Crystal	Space group	Method	Result
Ni3VO4(AsO4)	C2/m	r2SCAN+U	shortest As–O distance 1.69 Å; shortest V–O distance 1.70 Å; shortest Ni–O distance 2.00 Å
skutterudite-type NiSb3	-	DFT (r2SCAN)	shortest Ni–Sb distance 2.57 Å
PtKCsF6	No. 163	DFT (r2SCAN)	shortest Pt–F distance 1.95 Å; shortest K–F distance 2.65 Å; shortest Cs–F distance 2.99 Å
W3Co20B6	Fm-3m	DFT (r2SCAN)	shortest Co–B distance 2.08 Å; shortest W–Co distance 2.39 Å
FeAg2GeS4	No. 121	DFT (r2SCAN)	shortest Ge–S distance 2.25 Å; shortest Fe–S distance 2.33 Å; shortest Ag–S distance 2.54 Å
Cr4GaCoS8	No. 216	DFT (r2SCAN)	shortest Co–S distance 2.28 Å; shortest Ga–S distance 2.30 Å; shortest Cr–S distance 2.38 Å
NiTaHfP	No. 11	DFT (r2SCAN)	shortest Ni–P distance 2.22 Å; shortest Ta–Ni distance 2.57 Å; shortest Hf–Ni distance 2.65 Å
Y4Cu2AuZn	R-3m	DFT (r2SCAN)	shortest Y–Cu distance 2.94 Å; shortest Y–Au distance 3.05 Å; shortest Y–Zn distance 3.05 Å
Nd2US5	Pnma	DFT (r2SCAN)	shortest U–S distance 2.67 Å; shortest Nd–S distance 2.90 Å
YbRaF5	No. 15	DFT (r2SCAN)	shortest Yb–F distance 2.20 Å; shortest Ra–F distance 2.73 Å
CaAgSn2Te4	P2/m	r2SCAN+rVV10	shortest Ag–Te distance 3.05 Å; shortest Sn–Te distance 3.09 Å; shortest Ca–Te distance 3.10 Å
NiYbC2	No. 38	DFT (r2SCAN)	C–C nearest-neighbor distance 1.35 Å; shortest Ni–C distance 1.94 Å; shortest Yb–C distance 2.64 Å
BiPd14Sb	No. 123	DFT (r2SCAN)	Pd–Pd nearest-neighbor distance 2.75 Å; shortest Pd–Sb distance 2.79 Å; shortest Pd–Bi distance 2.82 Å
BaSn2VF8	P-1	r2SCAN+U	shortest V–F distance 2.08 Å; shortest Sn–F distance 2.10 Å; shortest Ba–F distance 2.66 Å
CaFeOSe	Pnma	DFT (r2SCAN)	shortest Fe–O distance 1.89 Å; shortest Ca–O distance 2.32 Å; shortest Fe–Se distance 2.57 Å
ScPd9Sb2	P4/mmm	DFT (r2SCAN)	Pd–Pd nearest-neighbor distance 2.81 Å; shortest Pd–Sb distance 2.81 Å; shortest Sc–Pd distance 2.82 Å